Simulation summary

Crystal; Space group; Functional; Result
Fr2SiS3; C2/m, monoclinic; r²SCAN+rVV10; "effective mass of holes at 4° to the a-axis 3.7 mₑ; hole eff. mass (b direction) 5.1 mₑ; hole effective mass at 4° from the normal to the ab plane 14 mₑ"
Mg6ZnMnO8; P4/mmm, tetragonal; r²SCAN+U; ab-plane hole mass 1.7 mₑ